orthorhombic Ga2AlPN2 in #44 | hybrid DFT (HSE06) | calculated energy gap 0.73 eV
tetragonal ZrTiPdIn in #99 | HSEsol | calculated energy gap 0.00 eV
Pt2AgCu in P4mm | r2SCAN+rVV10 | calculated energy gap 0.00 eV
rhombohedral In4AlAs4Sb in #160, at the lattice parameters of In4AlP4Sb | hybrid DFT (HSE06) | calculated energy gap 0.27 eV